Calculated properties

gaseous Cr(CO)4(PF3) (name: tetracarbonyl(trifluorophosphine)chromium) was studied in B2GP-PLYP-D3(BJ)//ωB97X-D3(BJ) (remark: not checked against measurements; a ground state's spin is unsure), where its adiabatic ionization energy equals 8.90 eV.

gaseous MoCl6 (name: molybdenum hexachloride) was studied in CCSD(T)//ωB97X-D3(BJ) (remark: not checked against measurements; a large triples correction), where its adiabatic ionisation potential (AIP) for forming the rearranged cation equals 9.21 eV, its vertical electron affinity (VEA) equals 4.50 eV, its adiabatic electron affinity equals 4.77 eV and its anion VDE equals 4.75 eV.

Within ωB97M-V//ωB97X-D3(BJ), gaseous Mo(CO)4(py) (name: tetracarbonyl(pyridine)molybdenum) (remark: not checked against measurements; far from the other functionals) is found to have an adiabatic ionization energy of 6.74 eV.

gaseous Co(NO)(NMe3) (name: nitrosyl(trimethylamine)cobalt) was studied in ωB97M-V//ωB97X-D3(BJ) (remark: not checked against measurements; spin-contaminated; a ground state's spin is unsure), where its adiabatic ionization energy equals 5.91 eV.